Simulation summary

hydrated F⁻ cleaving the Si-Si bond of Si(OH)3-Si(OH)3, a cluster model of silicon (3 further explicit waters, etchant at 1 mol/L, associative path) was studied in ωB97M-V/SMD//B3LYP-D4 (remark: this method missed its lab check; the change with temperature is unreliable), where its Gibbs energy barrier at 80 °C (largest rise from the reactants or any minimum reached first) equals 75.1 kJ/mol and its log10 of the Eyring rate per bond in s⁻¹ (80 °C, 1 mol/L of etchant) equals 1.8.
Within ωB97M-V/SMD//B3LYP-D4, the aqueous cleavage of the Si-O bond of Si(OH)3-OGa(OH)2(H2O) (a cluster model of a silicate of Ga) by F⁻ (3 further explicit waters, etchant at 1 mol/L, associative path) (remark: this method missed its lab check; the change with temperature is unreliable; a lower path may exist; the metal has fewer neighbors than in many solids, so may react far more easily than its film; the metal may hold too few waters; forms with a further bridge, which can be much lower, were left out) is found to have a Gibbs energy barrier at 80 °C (largest rise from the reactants or any minimum reached first) of 60.7 kJ/mol and a log10 of the Eyring rate per bond in s⁻¹ (80 °C, 1 mol/L of etchant) of 3.9.
Within ωB97M-V/SMD//B3LYP-D4, the aqueous-phase hydrolysis of the Si-O linkage by water in the Si(OSiH3)(OH)2-OSiH3 cluster representing SiO2 (6 further explicit waters, in pure water, associative path) (remark: this method missed its lab check; the change with temperature is unreliable) is found to have a Gibbs energy barrier at 80 °C (largest rise from the reactants or any minimum reached first) of 89.0 kJ/mol, a log10 of the Eyring rate per bond in s⁻¹ (80 °C, in pure water) of -0.3, a Gibbs energy barrier at 160 °C (largest rise from the reactants or any minimum reached first) of 107.1 kJ/mol and a log10 of the Eyring rate per bond in s⁻¹ (160 °C, in pure water) of 0.0.
the aqueous cleavage of the Si-O bond of Si(OH)2-O in the ring Si(OH)2O(SiH2O)4 (a cluster model of SiO2) by H3PO4 with H3O⁺ (3 further explicit waters, etchant at 1 mol/L, its parts already together, associative path) was studied in ωB97M-V/SMD//B3LYP-D4 (remark: this method missed its lab check; the change with temperature is unreliable), where its Gibbs energy barrier at 80 °C (largest rise from the reactants or any minimum reached first) equals 77.9 kJ/mol, its log10 of the Eyring rate per bond in s⁻¹ (80 °C, 1 mol/L of preassociated etchant) equals 1.3, its Gibbs energy barrier at 160 °C (largest rise from the reactants or any minimum reached first) equals 96.8 kJ/mol and its log10 of the Eyring rate per bond in s⁻¹ (160 °C, 1 mol/L of preassociated etchant) equals 1.3.
Within ωB97M-V/SMD//B3LYP-D4, Hf–N bond scission in HfF3-NH2 (oxidized Hf nitride surface cluster) by aqueous H2O2 with retention of the O–O bond (3 further explicit waters, etchant at 1 mol/L, a path on which the metal first binds the new group) (remark: this method missed its lab check; the change with temperature is unreliable; the metal has fewer neighbors than in many solids, so may react far more easily than its film; the metal may hold too few waters; ωB97M-V's barriers on metals are below measured ones) is found to have a Gibbs energy barrier at 80 °C (largest rise from the reactants or any minimum reached first) of 43.0 kJ/mol and a log10 of the Eyring rate per bond in s⁻¹ (80 °C, 1 mol/L of etchant) of 6.5.
the aqueous cleavage of the Si-Si bond of SiH2(OH)-SiH3 (a cluster model of silicon) by acid hydrolysis with H3O⁺ (3 further explicit waters, etchant at 1 mol/L, direct path with no adduct) was studied in ωB97M-V/SMD//B3LYP-D4 (remark: this method missed its lab check; the change with temperature is unreliable; probably too high, as the hydronium must stay beside the bond), where its Gibbs energy barrier at 80 °C (largest rise from the reactants or any minimum reached first) equals 162.0 kJ/mol, its log10 of the Eyring rate per bond in s⁻¹ (80 °C, 1 mol/L of etchant) equals -11.1, its Gibbs energy barrier at 160 °C (largest rise from the reactants or any minimum reached first) equals 177.8 kJ/mol and its log10 of the Eyring rate per bond in s⁻¹ (160 °C, 1 mol/L of etchant) equals -8.5.
the aqueous cleavage of the Zr-N bond of Zr(OH)3-NHZr(OH)3 (a cluster model of the oxidised surface of a nitride of Zr) by HF (3 further explicit waters, etchant at 1 mol/L, a path on which the metal first binds the new group) was studied in ωB97M-V/SMD//B3LYP-D4 (remark: this method missed its lab check; the change with temperature is unreliable; the metal has fewer neighbors than in many solids, so may react far more easily than its film; the metal may hold too few waters; ωB97M-V's barriers on metals are below measured ones; forms with a further bridge, which can be much lower, were left out), where its Gibbs energy barrier at 80 °C (largest rise from the reactants or any minimum reached first) equals 57.2 kJ/mol and its log10 of the Eyring rate per bond in s⁻¹ (80 °C, 1 mol/L of etchant) equals 4.4.
the Si-O bond-breaking step in wet etching of a silylated oxide or low-k film by aqueous OH⁻ (cluster model SiH(CH3)2-OSiH3) (3 further explicit waters, etchant at 1 mol/L, associative path) was studied in ωB97M-V/SMD//B3LYP-D4 (remark: this method missed its lab check; the change with temperature is unreliable), where its Gibbs energy barrier at 80 °C (largest rise from the reactants or any minimum reached first) equals 66.1 kJ/mol and its log10 of the Eyring rate per bond in s⁻¹ (80 °C, 1 mol/L of etchant) equals 3.1.
HF2⁻-induced Ge-H bond rupture in the GeH2(GeH3)-H germanium cluster, with NH4⁺, in water (3 further explicit waters, etchant at 1 mol/L, its parts already together, direct path with no adduct) was studied in ωB97M-V/SMD//B3LYP-D4 (remark: this method missed its lab check; the change with temperature is unreliable; ωB97M-V's barriers for Ge and SiGe are far above those from measured etch rates), where its Gibbs energy barrier at 80 °C (largest rise from the reactants or any minimum reached first) equals 136.0 kJ/mol and its log10 of the Eyring rate per bond in s⁻¹ (80 °C, 1 mol/L of preassociated etchant) equals -7.3.
Within ωB97M-V/SMD//B3LYP-D4, the aqueous cleavage of the Si-N bond of SiF3-N(SiH3)2 (a cluster model of silicon nitride) by acid hydrolysis with H3O⁺ (6 further explicit waters, etchant at 1 mol/L, associative path) (remark: this method missed its lab check; the change with temperature is unreliable; probably too high, as the hydronium must stay beside the bond; ωB97M-V's Si-N barriers are far below those from measured etch rates) is found to have a Gibbs energy barrier at 80 °C (largest rise from the reactants or any minimum reached first) of 48.5 kJ/mol, a log10 of the Eyring rate per bond in s⁻¹ (80 °C, 1 mol/L of etchant) of 5.7, a Gibbs energy barrier at 160 °C (largest rise from the reactants or any minimum reached first) of 65.4 kJ/mol and a log10 of the Eyring rate per bond in s⁻¹ (160 °C, 1 mol/L of etchant) of 5.1.
Within ωB97M-V/SMD//B3LYP-D4, the oxidation of the germanium model compound GeH(OH)2–GeH3 at its Ge–Ge bond by the ClO⁻ anion in water (3 further explicit waters, etchant at 1 mol/L, multistep oxidation) (remark: this method missed its lab check; the change with temperature is unreliable; only the oxidant's O transfer was searched, and its Cl transfer may be much faster; ωB97M-V's barriers for Ge and SiGe are far above those from measured etch rates) is found to have a Gibbs energy barrier at 80 °C (largest rise from the reactants or any minimum reached first) of 99.2 kJ/mol and a log10 of the Eyring rate per bond in s⁻¹ (80 °C, 1 mol/L of etchant) of -1.8.
the aqueous cleavage of the Si-O bond of Si(OH)3-OSi(OH)3 (a cluster model of SiO2) by H3PO4 (no further explicit waters, etchant at 1 mol/L, associative path) was studied in ωB97M-V/SMD//B3LYP-D4 (remark: this method missed its lab check; the change with temperature is unreliable), where its Gibbs energy barrier at 80 °C (largest rise from the reactants or any minimum reached first) equals 87.1 kJ/mol, its log10 of the Eyring rate per bond in s⁻¹ (80 °C, 1 mol/L of etchant) equals 0.0, its Gibbs energy barrier at 160 °C (largest rise from the reactants or any minimum reached first) equals 103.3 kJ/mol and its log10 of the Eyring rate per bond in s⁻¹ (160 °C, 1 mol/L of etchant) equals 0.5.
Ti–O bond cleavage in Ti(OH)3-OTi(OH)3 (a cluster model of TiO2) by HF2⁻ in aqueous solution (1 further explicit water, etchant at 1 mol/L, a path on which the metal first binds the new group) was studied in ωB97M-V/SMD//B3LYP-D4 (remark: this method missed its lab check; the change with temperature is unreliable; the metal has fewer neighbors than in many solids, so may react far more easily than its film; the metal may hold too few waters; with so few waters the barrier may be far off; ωB97M-V's barriers on metals are below measured ones; forms with a further bridge, which can be much lower, were left out), where its Gibbs energy barrier at 80 °C (largest rise from the reactants or any minimum reached first) equals 45.8 kJ/mol and its log10 of the Eyring rate per bond in s⁻¹ (80 °C, 1 mol/L of etchant) equals 6.1.
the wet chemical oxidation of the Al-Sb bond in AlSb (cluster model AlCl2(H2O)-SbH2) by aqueous Br2 (3 further explicit waters, etchant at 1 mol/L, one-step oxidation) was studied in ωB97M-V/SMD//B3LYP-D4 (remark: this method missed its lab check; the change with temperature is unreliable; rough, as its top isn't a saddle; the metal has fewer neighbors than in many solids, so may react far more easily than its film; the metal may hold too few waters; ωB97M-V's barriers on metals are below measured ones), where its Gibbs energy barrier at 80 °C (largest rise from the reactants or any minimum reached first) equals 19.7 kJ/mol and its log10 of the Eyring rate per bond in s⁻¹ (80 °C, 1 mol/L of etchant) equals 9.9.
the aqueous cleavage of the Zr-O bond of Zr(OH)F2-OZr(OH)3 (a cluster model of ZrO2) by HF (3 further explicit waters, etchant at 1 mol/L, a path on which the metal first binds the new group) was studied in ωB97M-V/SMD//B3LYP-D4 (remark: this method missed its lab check; the change with temperature is unreliable; the metal has fewer neighbors than in many solids, so may react far more easily than its film; the metal may hold too few waters; ωB97M-V's barriers on metals are below measured ones; forms with a further bridge, which can be much lower, were left out), where its Gibbs energy barrier at 80 °C (largest rise from the reactants or any minimum reached first) equals 53.6 kJ/mol and its log10 of the Eyring rate per bond in s⁻¹ (80 °C, 1 mol/L of etchant) equals 4.9.